Relaxed structures from a DFT study of OH on S's site in free-standing monolayer PdS2 (pentagonal)

They can include metastable forms and reference structures, such as a clean host or a free molecule. Learned potentials proposed many of the starting structures, and made any amorphous part.

A slab (HOPd60S119, net moment 1 μB), relaxed in r2SCAN+rVV10:
181
Lattice="32.4444 0 0 0 27.6292 0 0 0 17" pbc="T T F"
S 31.14 1.374 7.359
S 29.647 4.068 7.66
S 2.65 3.962 7.844
S 31.295 6.788 7.801
S 2.703 26.026 7.827
S 29.802 26.116 7.83
S 4.204 1.192 7.885
S 9.664 1.214 7.924
S 15.083 1.227 7.942
S 20.496 1.238 7.934
S 25.905 1.241 7.862
S 8.066 3.971 7.913
S 13.486 3.986 7.938
S 18.896 3.998 7.939
S 24.288 4.011 7.881
S 4.251 6.735 7.895
S 9.662 6.741 7.936
S 15.078 6.753 7.948
S 20.486 6.765 7.936
S 25.879 6.787 7.865
S 2.668 9.509 7.913
S 8.075 9.499 7.939
S 13.487 9.51 7.948
S 18.894 9.524 7.942
S 24.296 9.542 7.912
S 29.704 9.549 7.889
S 4.267 12.269 7.945
S 20.492 12.293 7.943
S 25.9 12.306 7.932
S 31.311 12.296 7.936
S 18.904 15.051 7.946
S 24.314 15.063 7.941
S 15.092 17.805 7.949
S 20.502 17.819 7.943
S 25.916 17.83 7.946
S 8.096 20.548 7.949
S 13.502 20.563 7.947
S 18.913 20.577 7.942
S 24.33 20.588 7.927
S 29.748 20.596 7.942
S 4.307 23.281 7.9
S 9.691 23.315 7.93
S 15.095 23.331 7.941
S 20.506 23.344 7.934
S 25.925 23.359 7.904
S 31.364 23.371 7.947
S 8.089 26.075 7.911
S 13.498 26.09 7.938
S 18.911 26.102 7.941
S 24.329 26.113 7.909
S 9.674 12.268 7.953
S 15.084 12.279 7.952
S 2.681 15.035 7.964
S 8.086 15.026 7.957
S 13.495 15.036 7.953
S 29.723 15.063 7.954
S 4.283 17.786 7.965
S 9.686 17.791 7.955
S 31.328 17.82 7.963
S 2.696 20.544 7.952
Pd 31.791 3.377 8.233
Pd 2.098 0.544 8.422
Pd 29.2 0.667 8.35
Pd 29.144 6.18 8.442
Pd 7.505 0.599 8.54
Pd 4.775 3.346 8.537
Pd 26.453 3.404 8.467
Pd 2.088 6.114 8.496
Pd 23.745 6.163 8.544
Pd 26.448 8.929 8.539
Pd 31.85 8.912 8.521
Pd 4.841 25.447 8.519
Pd 26.496 25.517 8.52
Pd 31.946 25.479 8.513
Pd 12.931 0.612 8.58
Pd 18.349 0.623 8.586
Pd 23.768 0.634 8.551
Pd 10.215 3.366 8.572
Pd 15.636 3.379 8.589
Pd 21.049 3.391 8.576
Pd 7.507 6.119 8.563
Pd 12.927 6.135 8.586
Pd 18.34 6.149 8.588
Pd 4.811 8.884 8.563
Pd 10.223 8.892 8.589
Pd 15.636 8.905 8.595
Pd 21.045 8.918 8.581
Pd 7.524 11.65 8.593
Pd 2.116 11.658 8.585
Pd 12.935 11.661 8.597
Pd 18.344 11.676 8.592
Pd 23.752 11.689 8.577
Pd 29.158 11.69 8.57
Pd 4.829 14.416 8.606
Pd 10.236 14.419 8.602
Pd 15.645 14.432 8.597
Pd 21.054 14.446 8.589
Pd 31.868 14.44 8.602
Pd 26.462 14.454 8.589
Pd 2.132 17.187 8.617
Pd 7.539 17.178 8.608
Pd 12.945 17.189 8.6
Pd 18.354 17.203 8.592
Pd 23.765 17.216 8.586
Pd 29.174 17.218 8.598
Pd 4.844 19.936 8.605
Pd 10.245 19.945 8.595
Pd 15.652 19.959 8.592
Pd 21.065 19.973 8.582
Pd 26.48 19.987 8.576
Pd 31.886 19.974 8.604
Pd 2.159 22.703 8.581
Pd 7.546 22.703 8.585
Pd 12.947 22.716 8.589
Pd 18.358 22.728 8.587
Pd 23.777 22.742 8.565
Pd 29.203 22.764 8.561
Pd 10.237 25.472 8.571
Pd 15.648 25.484 8.586
Pd 21.066 25.497 8.575
O 0.181 27.433 8.827
S 1.44 2.688 9
S 28.632 2.813 8.995
S 27.071 0.044 9.135
S 27.013 5.55 9.12
S 32.369 5.491 9.053
S 28.659 24.936 9.145
S 16.2 0.008 9.233
S 21.623 0.02 9.217
S 6.934 2.742 9.183
S 12.367 2.762 9.222
S 17.788 2.774 9.232
S 23.209 2.786 9.196
S 5.349 5.498 9.181
S 10.774 5.517 9.223
S 16.192 5.531 9.237
S 21.607 5.544 9.22
S 1.54 8.262 9.169
S 6.954 8.269 9.218
S 12.372 8.285 9.236
S 17.787 8.3 9.237
S 23.199 8.311 9.21
S 28.6 8.31 9.169
S 5.373 11.032 9.228
S 10.785 11.043 9.24
S 16.197 11.058 9.242
S 21.606 11.07 9.229
S 27.009 11.072 9.212
S 32.409 11.05 9.219
S 1.567 13.809 9.248
S 6.976 13.8 9.249
S 12.385 13.813 9.247
S 17.795 13.827 9.241
S 23.203 13.84 9.234
S 28.607 13.838 9.24
S 10.797 16.572 9.248
S 16.206 16.585 9.241
S 21.616 16.599 9.233
S 27.023 16.607 9.239
S 12.394 19.342 9.244
S 17.803 19.355 9.237
S 23.217 19.371 9.225
S 28.625 19.378 9.232
S 0.008 22.128 9.25
S 5.4 22.093 9.235
S 10.798 22.101 9.233
S 16.209 22.113 9.233
S 21.629 22.127 9.219
S 27.049 22.15 9.193
S 1.619 24.867 9.189
S 6.981 24.86 9.212
S 12.385 24.869 9.229
S 17.8 24.879 9.233
S 23.223 24.893 9.208
S 5.35 27.606 9.166
S 10.779 27.626 9.217
S 5.391 16.565 9.26
S 32.425 16.589 9.261
S 1.584 19.343 9.261
S 6.992 19.331 9.254
H 32.254 0.164 9.641

A slab (HOPd24S47, charge -1), relaxed in rev-vdW-DF2:
73
Lattice="16.3053 11.1023 0 -16.3053 11.1023 0 0 0 17" pbc="T T F"
S -1.421 1.44 7.437
S -2.828 4.099 7.877
S 2.663 3.974 8.076
S -1.152 6.832 8.059
S 4.276 6.779 8.139
S 9.73 6.811 8.128
S -13.57 9.465 8.103
S 13.702 9.629 8.059
S -12.082 12.308 8.11
S -8.175 15.115 8.131
S -6.594 6.806 8.152
S -8.179 9.56 8.163
S -2.747 9.6 8.167
S 2.693 9.56 8.203
S 8.143 9.572 8.181
S 4.293 12.325 8.247
S 9.718 12.331 8.161
S -6.586 12.356 8.164
S -1.13 12.362 8.222
S -2.702 15.149 8.194
S 2.709 15.09 8.249
S 8.103 15.114 8.18
S 4.32 17.842 8.21
S -1.086 17.952 8.231
Pd -0.684 3.431 8.416
Pd 12.996 11.787 8.581
H -0.37 0.352 8.706
Pd -3.312 6.208 8.709
Pd -14.193 11.61 8.662
Pd 10.281 14.508 8.749
Pd 4.805 3.368 8.773
Pd 2.105 6.137 8.754
Pd 7.569 6.166 8.785
Pd -11.426 8.915 8.809
Pd 4.851 8.929 8.836
Pd -6.019 8.965 8.814
Pd -0.594 8.957 8.804
Pd 10.326 8.972 8.769
Pd -8.752 11.725 8.787
Pd -3.298 11.753 8.837
Pd -6.015 14.522 8.802
Pd -3.261 17.324 8.802
Pd -0.467 20.064 8.821
Pd -8.729 6.172 8.858
Pd 2.133 11.711 8.896
Pd 7.576 11.718 8.861
Pd -0.567 14.516 8.888
Pd 4.865 14.478 8.907
Pd 2.165 17.254 8.893
S 1.394 2.665 9.182
O 0.252 21.967 9.238
S -3.826 2.829 9.255
S -0.066 5.5 9.306
S 5.402 5.527 9.422
S -5.434 5.551 9.407
S -10.916 11.097 9.422
S 10.912 11.122 9.439
S -9.328 13.877 9.421
S -5.432 16.693 9.425
S -3.788 19.513 9.362
S -9.275 8.338 9.509
S -3.862 8.349 9.464
S 1.545 8.282 9.455
S 7.015 8.312 9.468
S -5.46 11.123 9.471
S -0.029 11.097 9.526
S 5.425 11.076 9.532
S -3.862 13.917 9.481
S 7.031 13.874 9.53
S 1.641 19.426 9.512
S 1.578 13.87 9.563
S 5.437 16.641 9.551
S -0.002 16.676 9.552

A slab (HOPd60S119, charge -1), relaxed in r2SCAN+rVV10:
181
Lattice="32.4444 0 0 0 27.6292 0 0 0 17" pbc="T T F"
S 31.038 1.431 7.45
S 29.617 4.091 7.886
S 4.197 1.182 8.124
S 2.628 3.939 8.097
S 31.291 6.797 8.074
S 2.72 25.988 8.109
S 29.864 26.173 8.083
S 9.663 1.21 8.195
S 15.082 1.226 8.223
S 20.499 1.238 8.233
S 25.9 1.238 8.171
S 8.059 3.959 8.182
S 13.482 3.981 8.214
S 18.895 4.001 8.222
S 24.275 4.021 8.175
S 4.24 6.727 8.156
S 9.655 6.735 8.204
S 15.074 6.75 8.224
S 20.486 6.767 8.227
S 25.876 6.792 8.168
S 2.654 9.499 8.194
S 8.066 9.488 8.209
S 13.483 9.506 8.217
S 18.893 9.527 8.219
S 24.293 9.547 8.207
S 29.692 9.556 8.186
S 4.263 12.261 8.215
S 9.67 12.261 8.218
S 15.082 12.278 8.221
S 20.493 12.297 8.223
S 25.902 12.311 8.224
S 31.31 12.295 8.225
S 2.68 15.031 8.239
S 8.085 15.017 8.224
S 13.495 15.033 8.22
S 18.907 15.054 8.217
S 24.318 15.072 8.218
S 29.725 15.069 8.235
S 4.283 17.785 8.247
S 9.686 17.787 8.223
S 15.094 17.805 8.219
S 20.506 17.825 8.216
S 25.921 17.841 8.215
S 31.333 17.826 8.238
S 2.704 20.538 8.246
S 8.097 20.542 8.23
S 13.505 20.561 8.221
S 18.92 20.583 8.219
S 24.34 20.603 8.195
S 29.769 20.611 8.212
S 4.311 23.272 8.202
S 9.692 23.312 8.208
S 15.098 23.331 8.217
S 20.511 23.349 8.217
S 25.929 23.374 8.166
S 31.38 23.396 8.237
S 8.092 26.062 8.191
S 13.5 26.088 8.219
S 18.916 26.108 8.227
S 24.339 26.133 8.208
Pd 31.751 3.416 8.421
Pd 29.157 0.696 8.588
H 32.081 0.344 8.725
Pd 2.096 0.493 8.665
Pd 26.443 3.41 8.749
Pd 29.137 6.189 8.715
Pd 7.505 0.589 8.806
Pd 4.759 3.333 8.79
Pd 10.21 3.361 8.845
Pd 2.076 6.098 8.759
Pd 7.499 6.106 8.826
Pd 23.739 6.171 8.845
Pd 4.801 8.875 8.832
Pd 26.443 8.936 8.841
Pd 31.84 8.914 8.807
Pd 26.491 20.001 8.839
Pd 23.784 22.754 8.839
Pd 29.218 22.783 8.815
Pd 4.856 25.436 8.805
Pd 10.242 25.468 8.848
Pd 26.513 25.531 8.788
Pd 31.992 25.498 8.825
Pd 12.93 0.609 8.859
Pd 18.348 0.626 8.872
Pd 23.763 0.645 8.859
Pd 15.632 3.378 8.868
Pd 21.044 3.394 8.872
Pd 12.922 6.131 8.858
Pd 18.337 6.151 8.869
Pd 10.216 8.885 8.856
Pd 15.632 8.904 8.867
Pd 21.042 8.923 8.868
Pd 7.52 11.64 8.861
Pd 2.114 11.652 8.863
Pd 12.933 11.657 8.863
Pd 18.344 11.678 8.866
Pd 23.751 11.697 8.865
Pd 29.157 11.698 8.864
Pd 4.828 14.409 8.875
Pd 10.235 14.413 8.866
Pd 15.645 14.431 8.865
Pd 31.868 14.441 8.881
Pd 21.056 14.452 8.865
Pd 26.463 14.464 8.871
Pd 2.134 17.182 8.897
Pd 7.541 17.169 8.879
Pd 12.947 17.185 8.867
Pd 18.357 17.206 8.863
Pd 23.77 17.226 8.857
Pd 29.179 17.228 8.868
Pd 4.853 19.929 8.897
Pd 10.249 19.94 8.867
Pd 15.656 19.959 8.864
Pd 21.072 19.979 8.856
Pd 31.897 19.977 8.886
Pd 2.166 22.695 8.884
Pd 7.553 22.696 8.874
Pd 12.95 22.712 8.865
Pd 18.362 22.732 8.866
Pd 15.65 25.484 8.866
Pd 21.069 25.501 8.865
S 1.373 2.642 9.182
S 28.633 2.835 9.244
O 0.254 27.385 9.244
S 32.36 5.478 9.31
S 27.079 0.047 9.443
S 6.917 2.728 9.441
S 5.336 5.486 9.437
S 27.02 5.545 9.406
S 1.526 8.243 9.442
S 27.062 22.167 9.448
S 28.697 24.968 9.369
S 5.344 27.608 9.421
S 16.199 0.007 9.514
S 21.618 0.021 9.522
S 12.361 2.758 9.499
S 17.785 2.777 9.513
S 23.203 2.799 9.498
S 10.768 5.514 9.493
S 16.188 5.531 9.515
S 21.602 5.547 9.516
S 6.942 8.253 9.483
S 12.365 8.28 9.503
S 17.783 8.303 9.513
S 23.194 8.321 9.508
S 28.594 8.319 9.47
S 5.369 11.024 9.496
S 10.782 11.037 9.505
S 16.195 11.057 9.511
S 21.605 11.075 9.513
S 27.01 11.079 9.507
S 32.41 11.05 9.508
S 1.567 13.805 9.524
S 6.974 13.79 9.515
S 12.383 13.808 9.512
S 17.795 13.83 9.511
S 23.205 13.85 9.513
S 28.608 13.85 9.525
S 5.394 16.556 9.532
S 10.798 16.565 9.513
S 16.208 16.585 9.508
S 21.621 16.606 9.504
S 27.028 16.619 9.51
S 32.425 16.589 9.537
S 7.001 19.32 9.537
S 12.397 19.336 9.516
S 17.807 19.357 9.509
S 23.228 19.382 9.492
S 28.636 19.393 9.493
S 0.007 22.13 9.537
S 5.409 22.084 9.532
S 10.802 22.096 9.507
S 16.212 22.112 9.508
S 21.637 22.131 9.497
S 1.647 24.857 9.503
S 6.996 24.853 9.507
S 12.389 24.864 9.509
S 17.803 24.882 9.514
S 23.232 24.901 9.494
S 10.777 27.623 9.492
S 1.591 19.336 9.55
